Computed values

4H-SiC in P6_3mc, No. 186, interstitial H atom (H_i), 4H polytype, charge -1, atom: Si with 1 H at 1.79 Å and 4 C at 1.89 to 1.96 Å, 1.8 Å from the defect by PBEsol ΔSCF on r²SCAN geometries (remark: such values missed their lab check; the frozen core may make Si's shifts 10 to 20% too large) -> core-level Si 2p binding-energy shift (relative to the same site in the perfect crystal) -0.50 eV, core-level Si 2p binding-energy shift (relative to the mean over Si's sites in the perfect crystal) -0.48 eV
the reaction Mo(CO)6* → Mo(CO)5* + CO* on Si-terminated tetragonal MoSi2(112) precovered with 2.4 Cl per nm², 1.65 nm² cell by rev-vdW-DF2 (remark: this method missed its lab check on clean surfaces' barriers; it binds differently on the clean surface; the clean surface's cell may differ in width) -> energy of the transition state less that on the clean surface, both relative to the gas 0.01 eV
silicon-doped tetragonal-phase ZrO2 (P42/nmc), doping level 6.25% of cation sites, in-plane lattice fixed to the polar phase's (001) plane at -1% biaxial strain, most stable orientation of this phase, one Zr30Si2O64 special quasirandom structure by HSE06 on r²SCAN+rVV10 geometries (remark: not checked against measurements; the tetragonal cell is distorted, and is tetragonal only on average) -> highest filled level relative to the polar Pca21 film's (aligned at the anions) -0.20 eV, lowest empty level relative to the polar Pca21 film's (aligned at the anions) 0.26 eV
isolated neutral P–Br atom pair, for the lowest-energy unrestricted determinant found by scalar-relativistic r²SCAN -> net number of unpaired spins (1.1 Å apart) 2, net number of unpaired spins (1.2 Å apart) 2, net number of unpaired spins (1.3 Å apart) 2, net number of unpaired spins (1.4 Å apart) 2, net number of unpaired spins (1.5 Å apart) 2, net number of unpaired spins (1.6 Å apart) 2
ZrMoSi in Pnma, No. 62, r2SCAN-relaxed structure, b < a < c by PBEsol + Boltzmann transport with a constant mean free path (remark: the same calculation in r2SCAN missed its lab check) -> apparent carrier density from the size of the mean Hall coefficient at 295 K 2.86 ×10²² cm⁻³, Hall mobility at 295 K per nm of mean free path 1.08 cm²/(V s)
tetragonal (P4mm) BaTiO3(001) sandwiched between SrO-terminated SrIrO3(001) electrodes under short-circuit conditions, 17 cation layers, TiO2-terminated, cubic perovskite SrIrO3 strained to match the film, abrupt interfaces, single domain by LDA on r²SCAN+rVV10 geometries (remark: the same calculation in HSE06 missed its lab check; a band edge may be pinned at the Fermi level) -> electron barrier (interface that the polarization points away from) 0.73 eV, electron barrier (interface that the polarization points toward) 0.16 eV, hole barrier (interface that the polarization points away from) 1.04 eV, hole barrier (interface that the polarization points toward) 1.60 eV
interstitial O atom at the 48.9° asymmetric Σ51 grain boundary (1 -4 0)/(-10 -2 7) of bcc Mo, site ranked 10 of 121 by stability with a machine-learned interatomic potential (1 = most stable), 0.81 solute atoms/nm² by PBEsol (remark: not checked against measurements; the solute changed the boundary's structure) -> segregation energy from its most stable site in bulk Mo (negative if bound) -2.42 eV
surface step CH3CHC(O)CHCCHC* + O* → CH2CHC(O)CHCCHC* + OH* on the (0001) face of ruthenium by rev-vdW-DF2 (remark: this method missed its lab check) -> activation barrier from the separately adsorbed reactants 1.34 eV
reaction [SnF2(OH)2(H2O)2] + HF ⇌ [SnF3(OH)(H2O)2] + H2O in aqueous solution by ωB97M-V/SMD//B3LYP-D4 with no outer waters (remark: not checked against measurements, and ωB97M-V/SMD's mean absolute error on binding constants is 8.1 log units) -> log10 of the equilibrium constant at 25 °C 6.1, standard Gibbs energy of reaction at 25 °C -34.8 kJ/mol
one In atom on a free-standing 1H-MoSe2 sheet missing one complete MoSe_6 trigonal prism by rev-vdW-DF2 on r²SCAN+rVV10 geometries (remark: the same calculation in r2SCAN+rVV10 missed its lab check; the empty opening is metastable) -> binding energy (at its deepest site, against the free atom, positive if bound) 5.41 eV, energy relative to an adatom on the pristine sheet (at its deepest site) -4.35 eV
a-Al2O3/a-SiO2 interface with a nearby oxygen vacancy, 1.2 Å into the amorphous Al2O3 from interface 1, total charge +1, reaction: H in the O vacancy → the vacancy + H on a nearby anion by HISS + transition-state theory with a kT/h prefactor (remark: one path at one site in one model; an end point may not be fully relaxed; not checked against measurements) -> log10 of the zero-point-corrected forward rate per second (at 125 °C) -19.2, log10 of the zero-point-corrected forward rate per second (at 400 °C) -5.9, log10 of the zero-point-corrected reverse rate per second (at 125 °C) 3.1, log10 of the zero-point-corrected reverse rate per second (at 400 °C) 7.3
HfZrO4 in Pc, No. 7, Zr vacancy (V_Zr), spin-polarized, total moment 0 μB at charge state -2 and 1 μB at charge state -3, not the lowest-energy structure but a metastable one at charge state -3 by r²SCAN (remark: one charge is never the lowest (negative U); one vibration describes it poorly; such values missed their lab check) -> effective phonon energy (charge -2, along the -2/-3 configuration coordinate) 79 meV, effective phonon energy (charge -3, along the -2/-3 configuration coordinate) 45 meV
nickel at the coincidence-lattice interface of copper (111) with the tantalum-terminated (0001) face of WC-type TaN, on the most open Cu position, 1 solute per 0.66 nm², 4:3 surface-cell ratio, 30° in-plane rotation, TaN under -0.6% and -0.6% strain by r²SCAN (remark: not checked against measurements; an idealized interface, with no sites tried inside the TaN) -> segregation energy from a substitutional site in bulk Cu (negative if bound) -0.30 eV
e + MoOClBr → O + MoClBr+ + 2e (dissociative ionization, gas phase) by PBE0-D3(BJ)//ωB97X-D3(BJ) (remark: not checked against measurements) -> thermochemical threshold energy at 0 K 14.95 eV
OH-terminated amorphous Al2O3 (7.2 OH nm⁻²), MoO2Cl2 adsorbed on a full inhibitor layer of bis(dimethylamino)dimethylsilane (bound by SiMe2(NMe2)2 + H* → SiC4H12N* + C2H7N; 1.8 per nm²), A = 1.11 nm², P = 10 Pa by transition-state theory on optB88-vdW//r²SCAN+rVV10 (remark: not checked against measurements; one patch of a glass that a learned potential made; the slab has a lower form; with estimated vibrations) -> log10 of the equilibrium fractional coverage by the intact molecule, ignoring reactions (400 °C) -2.9
an isolated pair of neutral Ar and La atoms, lowest electronic state found, classical scattering by the repulsive part of the potential, Ar striking La at rest, by laboratory energy by scalar-relativistic r²SCAN (remark: not checked against measurements) -> nuclear stopping cross section (at 129 eV) 220 eV Å², nuclear stopping cross section (at 386 eV) 388 eV Å², nuclear stopping cross section (at 1288 eV) 637 eV Å², nuclear stopping cross section (at 3863 eV) 941 eV Å²